Calculated properties

monoclinic PbZn3TeSSe2 (Cm, monoclinic)
functional: OFR2
ΔHf: -0.6 eV atom⁻¹

orthorhombic SrMgPdSnGe (C2221, orthorhombic)
functional: DFT-HSE06
atomic volume: 23 A^3/atom

monoclinic Cd4S3Te (Cm, monoclinic), -1% uniaxial strain along [100]
functional: DFT-PBEsol
frequency of the lowest Γ-point optical mode (negative values denote imaginary frequencies): 28.93 1/cm

MgIn2Se4 (I-42m), +1.6% biaxial strain in the (110) plane, other dimensions held
functional: HISS
frequency of the lowest Γ-point optical mode (negative values denote imaginary frequencies): 68.61 1/cm